Computed values

Q: What does a mean-field microkinetic model on RPBE//rev-vdW-DF2 (worse than guessing on published processes) give for thermal ALD of MoSi2 on Si-terminated hexagonal MoSi2(10-11) from MoH2Cp2, then SiH2I2 (doses: 10 Pa for 2 s then 100 Pa for 10 s, with 5 s purges) (remark: this model missed its lab check; growth from the precursor alone may be false; the model has no sink for the precursor's carbon, so any that stays limits growth; some by-products' volatility is assumed; saturation is unsure, as dense layers rebuild the surface; no growth of MoSi2; that may be false, as this functional puts deposition too far uphill)?
A: The net per-cycle Mo growth at 100 °C is 0.00 atoms/nm², the net per-cycle Si growth at 100 °C is 0.00 atoms/nm², the net per-cycle Mo growth at 200 °C is 0.00 atoms/nm², the net per-cycle Si growth at 200 °C is 0.00 atoms/nm², the net per-cycle Mo growth at 300 °C is 0.00 atoms/nm² and the net per-cycle Si growth at 300 °C is 0.00 atoms/nm².

Q: What does a mean-field microkinetic model on RPBE//rev-vdW-DF2 (worse than guessing on published processes) give for thermal ALD of Mo3Si on Si-terminated Mo3Si(110) from MoH2Cp2, then Si2Cl6, then H2 (doses: 10 Pa for 2 s then 100 Pa for 10 s then 100 Pa for 10 s, with 5 s purges) (remark: this model missed its lab check; growth from the precursor alone may be false; the model has no sink for the precursor's carbon, so any that stays limits growth; some by-products' volatility is assumed; no growth of Mo3Si; that may be false, as this functional puts deposition too far uphill)?
A: The net per-cycle Mo growth at 100 °C is 0.00 atoms/nm² and the net per-cycle Si growth at 100 °C is 0.00 atoms/nm².

Q: What does a mean-field microkinetic model on r²SCAN+rVV10//rev-vdW-DF2 (worse than guessing on published processes) give for thermal ALD of Mo2N on Mo/N-terminated β-Mo2N(001) from MoI4, then N2H4 (doses: 10 Pa for 2 s then 100 Pa for 10 s, with 5 s purges) (remark: this model missed its lab check; the model lacks some of a nitride's states, so a lack of growth may be false; growth from the precursor alone may be false; saturation is unsure, as dense layers rebuild the surface; no growth of Mo2N; that may be false, as this functional puts deposition too far uphill)?
A: The net per-cycle Mo growth at 100 °C is 0.00 atoms/nm², the net per-cycle N growth at 100 °C is 0.00 atoms/nm², the net per-cycle Mo growth at 200 °C is 0.00 atoms/nm² and the net per-cycle N growth at 200 °C is 0.00 atoms/nm².

Task: estimate the result of a mean-field microkinetic model on rev-vdW-DF2 (worse than guessing on published processes) for thermal ALD of Mo on Mo(111) from MoO2(acac)2, then CH3OH (doses: 10 Pa for 2 s then 100 Pa for 10 s, with 5 s purges, acac: acetylacetonate) (remark: this model missed its lab check; the precursor already loosens a ligand as it lands; the model has no sink for the precursor's carbon, so any that stays limits growth; no growth of Mo, with solid C favoured; that may be false, as this functional puts deposition too far uphill).
Answer: net per-cycle Mo growth at 100 °C 0.00 atoms/nm², net per-cycle Mo growth at 200 °C 0.00 atoms/nm², net per-cycle Mo growth at 300 °C 0.00 atoms/nm² and net per-cycle Mo growth at 400 °C 0.00 atoms/nm²

Task: estimate the result of a mean-field microkinetic model on optB88-vdW//rev-vdW-DF2 (worse than guessing on published processes) for thermal ALD of Mo₅Si₃ on Si-terminated Mo₅Si₃(110) using MoO₂Cl₂ and then Si₂H₆ (doses: 10 Pa for 2 s then 100 Pa for 10 s, with 5 s purges) (remark: this model missed its lab check; some by-products' volatility is assumed; saturation is unsure, as dense layers rebuild the surface; no growth of Mo5Si3, with solid SiO2 favoured; that may be false, as this functional puts deposition too far uphill).
Answer: net per-cycle Mo growth at 100 °C 0.00 atoms/nm², net per-cycle Si growth at 100 °C 0.00 atoms/nm², net per-cycle Mo growth at 200 °C 0.00 atoms/nm², net per-cycle Si growth at 200 °C 0.00 atoms/nm², net per-cycle Mo growth at 300 °C 0.00 atoms/nm² and net per-cycle Si growth at 300 °C 0.00 atoms/nm²